First-principles data

| Crystal | Space group | Theory | Result | experiment |
|---|---|---|---|---|
| In₇SnO₁₂ | R-3, No. 148 | r2SCAN meta-GGA | mass per unit volume 6.96 g/cm^3; formation energy with respect to competing phases 52 meV/atom; cohesive energy 4.48 eV atom⁻¹; electronic DOS g(EF) 0.05 per eV per atom | - |
| Ba₂Nb₅O₉ | P4/mmm, No. 123 | r²SCAN+rVV10 | mass per unit volume 6.91 g/cm^3; formation energy with respect to competing phases -10 meV/atom; cohesive energy 6.88 eV atom⁻¹; electronic DOS g(EF) 0.14 per eV per atom | - |
| BaAcC₄ | C2/m, No. 12 | r2SCAN meta-GGA | mass per unit volume 5.51 g/cm^3; formation energy with respect to competing phases 28 meV/atom; cohesive energy 6.17 eV atom⁻¹; electronic DOS g(EF) 0.19 per eV per atom | - |
| Ga₆GeAs₄Te₅ | Imm2, No. 44 | r2SCAN meta-GGA | mass per unit volume 5.45 g/cm^3; formation energy with respect to competing phases 41 meV/atom; cohesive energy 3.06 eV atom⁻¹ | - |
| GeSe | Pbam, No. 55 | optB86b-vdW | mass per unit volume 5.28 g/cm^3; formation energy with respect to competing phases -87 meV/atom | GeSe (Pnma): density 5.6 g/cm³ |
| WRu₂ | Cmcm, No. 63 | r2SCAN meta-GGA | mass per unit volume 14.94 g/cm^3; formation energy with respect to competing phases 102 meV/atom; cohesive energy 6.80 eV atom⁻¹; electronic DOS g(EF) 0.94 per eV per atom | - |
| MnCoB₂ | Pmn2₁, No. 31 | r2SCAN meta-GGA | mass per unit volume 7.02 g/cm^3; formation energy with respect to competing phases 43 meV/atom; cohesive energy 5.42 eV atom⁻¹; electronic DOS g(EF) 0.27 per eV per atom | - |
| Pt₄TeSe₄ | P-3m1, No. 164 | vdW-DF3-opt2 | mass per unit volume 11.15 g/cm^3; formation energy with respect to competing phases 99 meV/atom; electronic DOS g(EF) 0.51 per eV per atom | - |
| Cs₂GeO₃ | C2/m, No. 12 | r2SCAN meta-GGA | mass per unit volume 4.80 g/cm^3; formation energy with respect to competing phases -14 meV/atom; cohesive energy 4.18 eV atom⁻¹ | - |
| MgCo₂MnO₆ | R3, No. 146 | r²SCAN+U | mass per unit volume 5.38 g/cm^3; formation energy with respect to competing phases 61 meV/atom | - |
| K₄Pt₃S₅ | P6₃/mcm, No. 193 | r2SCAN meta-GGA | mass per unit volume 5.02 g/cm^3; formation energy with respect to competing phases 49 meV/atom; cohesive energy 3.91 eV atom⁻¹ | - |
| Sc₆VB₈N₃ | P-3m1, No. 164 | r2SCAN meta-GGA | mass per unit volume 4.13 g/cm^3; formation energy with respect to competing phases 24 meV/atom; cohesive energy 6.44 eV atom⁻¹; electronic DOS g(EF) 0.16 per eV per atom | - |
| Mn₃SbN | P-4m2, No. 115 | r2SCAN meta-GGA | mass per unit volume 6.70 g/cm^3; formation energy with respect to competing phases 30 meV/atom; cohesive energy 3.76 eV atom⁻¹; electronic DOS g(EF) 0.15 per eV per atom | - |
| brannerite-type CdV₂O₆ | C2/m, No. 12 | r²SCAN+U | mass per unit volume 4.81 g/cm^3; formation energy with respect to competing phases -11 meV/atom | density 4280 kg/m³ |
| AlIrO₄ | I4₁md, No. 109 | r2SCAN meta-GGA | mass per unit volume 8.05 g/cm^3; formation energy with respect to competing phases -5 meV/atom; cohesive energy 5.56 eV atom⁻¹; electronic DOS g(EF) 0.19 per eV per atom | - |
| LiGaTe₂ | Pna2₁, No. 33 | r²SCAN+rVV10 | mass per unit volume 4.66 g/cm^3; formation energy with respect to competing phases -15 meV/atom; cohesive energy 3.13 eV atom⁻¹ | - |